Calculations on ZnMgO2 (space group No. 187) (biaxially strained by +3% in the (10-10) plane) with rigid-ion Morse (force field) yield a volume of 11 Å³/atom.

Calculations on PdLuP (space group No. 38) with HSE06 yield a volume of 18 Å³/atom.